Simulation summary

Task: estimate the r2SCAN result for Zr2Sb (I4/mmm).
Answer: ρ × λ (worst axis) 31.2 ×10⁻¹⁶ Ω m²

Task: estimate the r2SCAN result for tetragonal Ca2Ni4SbAs3 (P-4m2).
Answer: ρ × λ (worst axis) 21.1 ×10⁻¹⁶ Ω m²

Task: estimate the r2SCAN result for hexagonal Co3Ru (P6_3/mmc).
Answer: ρ × λ (worst axis) 9.02 ×10⁻¹⁶ Ω m² and degree of spin polarization of the current -4 %

Task: estimate the r²SCAN+rVV10 result for monoclinic NiCrTe4 (P2/m).
Answer: ρ × λ (worst axis) 48.7 ×10⁻¹⁶ Ω m²